DFT results

formula & space group & case & functional & result \\
\hline
TaWO4 & Cmmm & - & r2SCAN & mean density of states in a window of roughly ±0.4 eV centred on E$_F$ 0.402 states/eV per atom \\
NbW2Si6 & C2/m & (001) surface, 18.1 Å film & PBE & specific surface energy 2.51 J/m^2 \\
TiWNi$_4$ & C2/m, No. 12 & (100) face, 15.7 Å slab & PET-OMat-S (machine-learned potential) & specific surface energy 2.44 J/m^2 \\
Hf$_2$Ge & I4/mcm, No. 140 & (101) face, 10.3 Å slab & PBEsol & vacuum work function 3.60 eV \\